Calculated properties

An O atom (bonded to 1 In, 1 Ga and 2 Zn; 2.92 Å from the defect) at interstitial H (charge -1; as H on metal; nearest metals In at 1.8 Å, In at 2.8 Å, Zn at 3.1 Å, Ga at 3.1 Å and Zn at 3.3 Å) in amorphous InGaZnO4 (cooled at 270 K/ps) was studied in r2SCAN (remark: such values missed their lab check; a learned potential made the glass; usually not the lowest form at this charge), where its ¹⁷O C_Q equals 3.80 MHz and its quadrupolar asymmetry equals 0.66.
Within HSE06 on r2SCAN geometries, an O atom (bonded to 1 Ga and 3 Zn at 1.93 to 2.03 Å) in amorphous Ga-Zn oxide (Ga:Zn = 1:2) (defect-free, quenched sample 1) (remark: such values missed their lab check; a learned potential made the glass) is found to have a ¹⁷O C_Q of 1.84 MHz.
An O atom (bonded to 2 In and 1 Ga at 1.83 to 2.14 Å) in amorphous oxide of In and Ga in the atomic ratio 1:1 (defect-free, quenched sample 1) was studied in r2SCAN with semicore states (remark: such values missed their lab check; a learned potential made the glass), where its ¹⁷O C_Q equals 5.00 MHz.
Within LAK on r2SCAN geometries, an O atom (bonded to 3 Ga at 1.83 to 2.05 Å) in amorphous In-Ga oxide (In:Ga = 1:5) (defect-free, quenched sample 1) (remark: such values missed their lab check; a learned potential made the glass) is found to have a ¹⁷O C_Q of 3.49 MHz.
Within HSE06 on r2SCAN geometries, an O atom (bonded to 4 In; 3.32 Å from the defect) at an O vacancy (charge +2; the missing O was bonded to 1 In and 2 Zn; nearest metals In at 2.4 Å, Zn at 2.4 Å, Zn at 2.7 Å, In at 3.6 Å and In at 3.7 Å) in amorphous oxide of In and Zn in the atomic ratio 5:1 (remark: such values missed their lab check; a learned potential made the glass; the sign means little, as η is near 1) is found to have a ¹⁷O C_Q of -2.38 MHz.
An O atom (bonded to 3 In; to 4 In without the defect; 3.46 Å from the defect) at interstitial H (charge -1; as a hydroxyl; nearest metals Ga at 2.6 Å, In at 2.6 Å, Ga at 2.6 Å, In at 2.7 Å and Ga at 3.1 Å) in amorphous InGaZnO_x (In/Ga/Zn molar ratio 2/2/1) was studied in LAK on r2SCAN geometries (remark: such values missed their lab check; a learned potential made the glass; it may ionize in a larger cell; metals trap two of the electrons, and in HSE06 such forms are almost never as stable as charge +1), where its ¹⁷O C_Q equals -3.10 MHz.
Within r2SCAN, an O atom (bonded to 2 Ga and 1 Zn; to 1 Ga and 2 Zn without the defect; 3.31 Å from the defect) at interstitial H (charge -1; as a hydroxyl; nearest metals Zn at 2.4 Å, Zn at 2.5 Å, Zn at 2.6 Å, Zn at 2.8 Å and Ga at 2.8 Å) in amorphous oxide of Ga and Zn in the atomic ratio 2:1 (remark: such values missed their lab check; a learned potential made the glass; metals trap two of the electrons, and in HSE06 such forms are almost never as stable as charge +1; includes a lasting rearrangement of the glass) is found to have a ¹⁷O C_Q of 5.00 MHz and a quadrupolar asymmetry of 0.61.
Within LAK on r2SCAN geometries, an O atom (bonded to 3 In; 2.50 Å from the defect) at an O vacancy (charge 0; the missing O was bonded to 2 In, 1 Ga and 1 Zn; nearest metals Ga at 1.6 Å, In at 1.8 Å, Zn at 2.3 Å, In at 2.7 Å and In at 3.5 Å) in amorphous InGaZnO_x (In/Ga/Zn molar ratio 5/1/6) (remark: such values missed their lab check; a learned potential made the glass) is found to have a ¹⁷O C_Q of 4.01 MHz.